W_Si in CoSi₂ (cobalt disilicide) (No. 225) was studied in RPBE (remark: not checked against measurements), where its E_f − E_f,min for W sites, Co-rich limit bounded by zero native defect formation energy equals 0.00 eV, its E_f − E_f,min for W sites, Si-rich limit bounded by zero native defect formation energy equals 0.31 eV and its E_f − E_f,min for W sites at mid-range chemical potentials equals 0.08 eV.
Within RPBE, W_Mo in Mo₃Si (trimolybdenum silicide) (No. 223) (remark: not checked against measurements) is found to have an E_f − E_f,min for W sites, Mo-rich limit bounded by zero native defect formation energy of 0.37 eV, an E_f − E_f,min for W sites, Si-rich limit bounded by zero native defect formation energy of 0.00 eV and an E_f − E_f,min for W sites at mid-range chemical potentials of 0.00 eV.
W on Al's site in Al3Sc (Pm-3m) was studied in GGA-PBEsol (remark: not checked against measurements), where its E_f − E_f,min for W sites, Al-rich limit bounded by zero native defect formation energy equals 1.57 eV, its E_f − E_f,min for W sites, Sc-rich limit bounded by zero native defect formation energy equals 0.00 eV and its E_f − E_f,min for W sites at mid-range chemical potentials equals 0.00 eV.